Simulation summary

## ordered InSe₀.₂₅S₀.₇₅ in Cm, +1% equibiaxial strain in (100)
r2SCAN+D3(BJ) results
average volume per atom: 28 Å³ per atom